[optB88-vdW] MnAlTe4 in P2/m, sheet, 2 layers (remark: doubtful): electronic DOS in a window of about ±0.2 eV centered on the Fermi energy = 0.443 states/eV per atom
[DFT (PBEsol)] CuPt₂Mo in Cmmm, #65: atomic volume = 14 Å³/atom
[r2SCAN+SOC] (001) InLa₈Mg₂ surface in C2/m, #12, 15.2 Å thick film: electronic DOS in a window of about ±0.2 eV centered on the Fermi energy = 1.108 states/eV per atom
[HSE06+D3(BJ)] ordered SnS₁.₆Se₀.₄ in C2/m, #12, two-dimensional crystal, 1L: conduction band minimum below the vacuum level = 5.0 eV
[DFT (PBEsol)] AlSc₅N₆ in P3̄m1, #164, Hf incorporated on the Sc sublattice (HfSc) (site 3 of 3), on 1 of 20 sublattice sites (remark: doubtful): energy of substitution = -0.6 eV
[GW (G0W0@r2SCAN)] PbSrBa₂Se₄ in P2/m, #10, neutral Sr on the Ba site (SrBa) (site 1 of 2), supercell of 32 atoms: theoretical maximum gap around the Fermi energy = 3.309 eV, theoretical HOMO-LUMO gap = 3.309 eV
[r2SCAN-L] ScPdIn5 in P4/mmm, Ta substituting for Sc, 1 in 4: electronic DOS in a window of about ±0.4 eV centered on the Fermi energy = 0.448 states/eV per atom
[HSEsol] HfSnO4, (001) film, about 10 Å thick (on the ordered crystal's own axes), with Se for the outermost O: ionization potential = 6.9 eV
[HSE06 hybrid DFT] ordered In₀.₂₅Ga₀.₇₅P₀.₂₅As₀.₇₅ in P1, #1: length of lattice vector a = 4.050 Å, lattice parameter b = 7.023 Å, unit cell dimension c = 7.035 Å, density = 5.101 g/cm3, average nearest-neighbour interatomic distance = 2.444 Å, shortest interatomic distance d_min = 2.409 Å
[HSE06 hybrid DFT] W₅V₄ in I4/mmm, #139: ΔEf = -0.1 eV per atom
[BEEF-vdW] Sn₃TaS₈ in P3̄m1, #164, Se incorporated on the S sublattice (SeS) (site 4 of 4), on 1 of 24 sublattice sites: electronic DOS in a window of about ±0.4 eV centered on the Fermi energy = 0.189 states/eV per atom
[DFT-LDA] CuAg₃Co₃Ir in P4̄m2, #115: electronic DOS in a window of about ±0.4 eV centered on the Fermi energy = 1.100 states/eV per atom, spin polarization ratio near the Fermi energy = -58.23 %, largest on-site spin moment = 1.710 μ_B